PBEsol+D3(BJ) gives BrI$_2$PbRb (#47) an electron effective mass of 0.23 m_0.